hexagonal LiBa2P (space group P6_3/mmc, no. 194) / DFT-r2SCAN / total magnetic moment per atom 0.07 Bohr magnetons per atom